Simulation summary

SrAlGeH (#156) (absolute temperature 300 K) was studied in DFT-r2SCAN, where its cubic anharmonicity of the forces at classical thermal amplitudes as a percentage of the harmonic term equals 19, its percent of heat-carrying phonon scattering due to four-phonon processes equals 13 and its wave-like tunneling share of κ$_{L}$ in percent equals 1. BaCo(PO$_{4}$)$_{2}$ (#148) (absolute temperature 300 K) was studied in r2SCAN+U, where its cubic anharmonicity of the forces at classical thermal amplitudes as a percentage of the harmonic term equals 15, its percent of heat-carrying phonon scattering due to four-phonon processes equals 6 and its wave-like tunneling share of κ$_{L}$ in percent equals 5.